Computed values

According to dielectric-dependent PBE0, the GaN/a-SmYO3 interface (remark: a learned potential made the glass; 4f levels left out) has a theoretical band-gap energy of the gate insulator of 5.428 eV.
According to r²SCAN+rVV10, a tetragonal Zr3GeO8(001)/cubic TaN(100) junction (remark: this method missed its lab check) has a film's out-of-plane static permittivity of 15.7.
At the r²SCAN+rVV10 level, a hexagonal MoC(10-10)/rhombohedral CaCN2(01-12) junction (remark: this method failed a lab check: work of separation) shows an ideal work of separation of 0.85 J/m2.
According to r²SCAN+rVV10, a cubic ScSe(100)/orthorhombic Gd3NbO7(010) junction (remark: this method failed a lab check: work of separation) has an ideal work of separation of 0.91 J/m2.
At the r²SCAN+rVV10 level, a hexagonal Ti2AlC(0001)/perovskite NdScO3(100) junction shows a shortest distance across the interface of 1.95 Å and an interface dipole of 2.55 eV.
At the r²SCAN with HSE06 band edges level, In in contact with ZnTe(001) (remark: this method failed a lab check: a barrier's change between two contacts on one III–V crystal; this method failed a lab check: a barrier's change between two nitrides or other such compounds on Si or Ge) shows an electron injection barrier of 1.04 eV and a hole injection barrier of 0.92 eV. In the lab, In on ZnTe shows a Schottky barrier for holes of 1 eV (film, 1e+18 carriers per cm³, p-type, N-doped, diode ideality factor near 2, capacitance-voltage).
According to r²SCAN with HSE06 band edges, ScZn on GaN(0001) (remark: this method failed its lab check) has an electron injection barrier of 0.48 eV and a hole injection barrier of 2.67 eV.
At the r²SCAN+rVV10 with HSE06 band edges level, Fd-3m ZnGa2O4(100) on Fm-3m GeTe(100) shows a valence band offset (ZnGa2O4 relative to GeTe) of -3.93 eV and a conduction band offset (ZnGa2O4 relative to GeTe) of 0.20 eV.